## reaction Rh(C2H4)2(acac)* → Rh(C2H4)2* + acac* on Rh(211) precovered with 5.6 Al per nm², 1.78 nm² cell, acac: acetylacetonate
optB88-vdW//rev-vdW-DF2 results
remark: the same calculation in rev-vdW-DF2 missed its lab check on clean surfaces' barriers; it binds differently on the clean surface
E_TS(covered) − E_TS(clean), both relative to the gas phase: -0.33 eV

## bond-breaking step RuOF₄* → RuOF₃* + fluorine adatom on ruthenium (0001) with a preadsorbed CO density of 7.9 nm⁻², periodic surface cell of 1.02 square nanometres
harmonic transition-state theory on RPBE//rev-vdW-DF2 results
remark: may be too fast, as any rise to the separated fragments isn't counted
log10 of the forward rate constant in s⁻¹ at 200 °C: 9.5
log10 of the forward rate constant in s⁻¹ at 300 °C: 10.2
log10 of the forward rate constant in s⁻¹ at 400 °C: 10.7
log10 of the reactive sticking coefficient at 300 °C, neglecting site blocking by the layer: 0.0

## amorphous In-Zn-O with In:Zn = 2:1, O atom (bonded to 3 In and 1 Zn; 2.68 Å from the defect) at an O vacancy (charge +2; the missing O was bonded to 4 In; nearest metals In at 2.1 Å, In at 2.3 Å, In at 2.5 Å, In at 2.6 Å and In at 3.3 Å)
LAK on r2SCAN geometries results
remark: such values missed their lab check; a learned potential made the glass
¹⁷O C_Q: 4.52 MHz

## SiO2 on the polar faces of 4H-SiC, C atom (bonded to 1 H at 1.09 Å and 3 Si at 1.85 to 1.86 Å; bonded to the added H; 3.9 Å into the 4H-SiC from the interface at the Si face (0001) of 4H-SiC) at a Si vacancy with added 2 H (charge -2; 3.4 Å into the 4H-SiC from the interface at the Si face (0001) of 4H-SiC) in a stack
r2SCAN ΔSCF on HSE06 geometries results
remark: atoms' shifts narrowly missed their lab check; one small model of the interface
C 1s XPS peak shift toward higher binding energy relative to the mean line inside defect-free 4H-SiC: -0.99 eV

## hexagonal Re (rhenium) (P6₃/mmc), Os impurity
PBEsol on r2SCAN geometries results
remark: the same calculation in r2SCAN missed its lab check on differences between solutes
equilibrium vacancy-mechanism diffusion activation energy Q, measured from its lowest-energy site: 5.78 eV

## low-cristobalite SiO₂ (101) facet carrying trimethylsilyloxy groups at 2.4/nm² and OH at 2.4/nm², surface C atom (bonded to 3 H, and to S of the adsorbate; 1.8 Å below the adsorbate-free surface's top heavy atom) beside reacted SOCl2 (turned into CH3Cl2OS (with CH3 from the slab, on Si)), coverage = 0.61/nm2
r2SCAN on r2SCAN+rVV10 geometries results
remark: one of several forms of this termination; other products may be lower
Q_Bader of C (ground state): -0.16 e
final-state Bader charge of C, including the core-hole charge: -1.15 e

## amorphous Ga-Zn-O with Ga:Zn = 1:2, O atom (bonded to 1 Ga and 2 Zn; to 2 Ga and 2 Zn without the defect; 3.22 Å from the defect) at an O vacancy holding one H (charge -1; as H on metal; the missing O was bonded to 1 Ga and 2 Zn; nearest metals Zn at 1.3 Å, Zn at 2.0 Å, Ga at 2.7 Å, Ga at 3.2 Å and Ga at 3.4 Å)
HSE06 on r2SCAN geometries results
remark: such values missed their lab check; a learned potential made the glass; metals trap two of the electrons, and in HSE06 such forms are almost never as stable as charge +1; the sign means little, as η is near 1
¹⁷O C_Q: 3.19 MHz

## diamond-cubic Ge (Fd-3m), Al on Ge's site next to N on Ge's site, at the measured lattice, charge -1, spin 1/2, about Cs symmetry, nucleus: Ge with 4 Ge at 2.44 to 2.45 Å, 2.45 Å from the atom with the most spin, mean of 2 alike
DD-PBE0 on HSE06 geometries results
remark: this charge is never the stable one
Voronoi spin population of the atom: 0.044 electrons